First-principles data

* the reaction Mo(CH2CHCHCH2)3(g) + 12 H2O(g) → Mo(s) + 12 CO(g) + 21 H2(g): r²SCAN+rVV10//rev-vdW-DF2 (remark: this method missed its lab check, putting depositions too far uphill) reaction energy from total electronic energies 21.37 eV, ΔG at 200 °C with each gas at 1 bar 4.31 eV, ΔG at 300 °C with each gas at 1 bar 1.67 eV, ΔG at 400 °C with each gas at 1 bar -1.00 eV
* reaction Ru(tmm)(CO)3(g) + 11/2 O2(g) → Ru(s) + 7 CO2(g) + 3 H2(g), tmm: trimethylenemethane: rev-vdW-DF2 (remark: this method missed its lab check, putting depositions too far uphill) reaction energy from total electronic energies -23.07 eV, ΔG at 200 °C with each gas at 1 bar -25.12 eV, ΔG at 300 °C with each gas at 1 bar -25.48 eV, ΔG at 400 °C with each gas at 1 bar -25.84 eV
* reaction 2 MoOCl4(g) + 7/2 SiH4(g) → MoSi2(s) + MoO2Cl2(g) + 3/2 SiCl4(g) + 7 H2(g): RPBE//rev-vdW-DF2 (remark: this method missed its lab check, putting depositions too far uphill) reaction energy from total electronic energies -4.91 eV, ΔG at 200 °C with each gas at 1 bar -6.99 eV, ΔG at 300 °C with each gas at 1 bar -7.38 eV, ΔG at 400 °C with each gas at 1 bar -7.78 eV
* reaction 2 TaBr5(g) + 11 Al(CH3)3(g) → Ta2Al(s) + 10 Al(CH3)2Br(g) + 13 CH3(g): r²SCAN+rVV10//rev-vdW-DF2 (remark: this method missed its lab check, putting depositions too far uphill) reaction energy from total electronic energies 16.15 eV, ΔG at 200 °C with each gas at 1 bar 8.24 eV, ΔG at 300 °C with each gas at 1 bar 6.81 eV, ΔG at 400 °C with each gas at 1 bar 5.40 eV
* reaction Ir(EtCp)(cod)(g) + 15 (CH3)2NNH2(g) → Ir(s) + 15 CH3NCH2(g) + 15 HCN(g) + 51/2 H2(g), cod: 1,5-cyclooctadiene: r²SCAN+rVV10//rev-vdW-DF2 (remark: this method missed its lab check, putting depositions too far uphill) reaction energy from total electronic energies 32.60 eV, ΔG at 200 °C with each gas at 1 bar -2.53 eV, ΔG at 300 °C with each gas at 1 bar -8.30 eV, ΔG at 400 °C with each gas at 1 bar -14.16 eV
* reaction 1/2 [RhCl(PF3)2]2(g) + 1/4 N2H4(g) → Rh(s) + 2 PF3(g) + 1/4 N2(g) + HCl(g): optB88-vdW//rev-vdW-DF2 (remark: this method missed its lab check, putting depositions too far uphill) reaction energy from total electronic energies 1.05 eV, ΔG at 200 °C with each gas at 1 bar -1.05 eV, ΔG at 300 °C with each gas at 1 bar -1.43 eV, ΔG at 400 °C with each gas at 1 bar -1.81 eV
* the reaction Pt(CH3)2(cod)(g) + SiH4(g) → PtSi(s) + 5 C2H2(g) + 6 H2(g), cod: 1,5-cyclooctadiene: rev-vdW-DF2 (remark: this method missed its lab check, putting depositions too far uphill) reaction energy from total electronic energies 11.10 eV, ΔG at 200 °C with each gas at 1 bar 3.55 eV, ΔG at 300 °C with each gas at 1 bar 2.25 eV, ΔG at 400 °C with each gas at 1 bar 0.93 eV
* the reaction RuCp2(g) + AlH3(N(CH3)3)(g) → RuAl(s) + 2 CpH(g) + N(CH3)3(g) + 1/2 H2(g): RPBE//rev-vdW-DF2 (remark: this method missed its lab check, putting depositions too far uphill) reaction energy from total electronic energies -1.47 eV, ΔG at 200 °C with each gas at 1 bar -2.53 eV, ΔG at 300 °C with each gas at 1 bar -2.77 eV, ΔG at 400 °C with each gas at 1 bar -2.99 eV
* the reaction Cu(hfac)(vtms)(g) + 3 Al(CH3CH(CH2)CH3)3(g) → CuAl2(s) + Al(CH3CH(CH2)CH3)2(hfac)(g) + vtms(g) + 7/2 CH3CH(CH3)CH3(g) + 7/2 CH3C(CH2)CH3(g), hfac: hexafluoroacetylacetonate, vtms: vinyltrimethylsilane, SiC5H12: rev-vdW-DF2 (remark: this method missed its lab check, putting depositions too far uphill) reaction energy from total electronic energies -2.49 eV, ΔG at 200 °C with each gas at 1 bar -6.25 eV, ΔG at 300 °C with each gas at 1 bar -6.99 eV, ΔG at 400 °C with each gas at 1 bar -7.71 eV
* reaction 2 TiSi2(s) + TiF4(g) → 3 TiSi(s) + SiF4(g): r²SCAN+rVV10//rev-vdW-DF2 (remark: this method missed its lab check, putting depositions too far uphill) reaction energy from total electronic energies -1.02 eV, ΔG at 200 °C with each gas at 1 bar -0.81 eV, ΔG at 300 °C with each gas at 1 bar -0.77 eV, ΔG at 400 °C with each gas at 1 bar -0.74 eV
* reaction Co(iPr-dad)2(g) + SiCl4(g) → CoSi(s) + 4 CH3CHCH2(g) + 4 HCN(g) + 4 HCl(g), iPr-dad: 1,4-diisopropyl-1,4-diazabutadiene: optB88-vdW//rev-vdW-DF2 (remark: this method missed its lab check, putting depositions too far uphill) reaction energy from total electronic energies 10.07 eV, ΔG at 200 °C with each gas at 1 bar 1.16 eV, ΔG at 300 °C with each gas at 1 bar -0.48 eV, ΔG at 400 °C with each gas at 1 bar -2.11 eV
* reaction Ta(CH3)3Cl2(g) + Si2Cl6(g) + 11/2 H2(g) → TaSi2(s) + 3 CH4(g) + 8 HCl(g): RPBE//rev-vdW-DF2 (remark: this method missed its lab check, putting depositions too far uphill) reaction energy from total electronic energies 1.60 eV, ΔG at 200 °C with each gas at 1 bar -0.35 eV, ΔG at 300 °C with each gas at 1 bar -0.80 eV, ΔG at 400 °C with each gas at 1 bar -1.23 eV